Simulation summary

At the r²SCAN+rVV10 level, SbPCl4F6 [P4/n] shows an electron effective mass of 2.70 electron masses.